Computed values

monoclinic aluminium tantalate (space group C2/c), under an applied pressure of 3 GPa by DFT (PBE) (remark: doubtful: it includes the strain energy of another functional's geometry) => enthalpy difference with respect to the P-4m2 structure -141.7 meV/atom
triclinic bismuth antimonate (space group P-1), under an applied pressure of 5 GPa by revTPSS (remark: doubtful: it includes the strain energy of another functional's geometry) => enthalpy difference with respect to the P-4m2 structure -277.1 meV/atom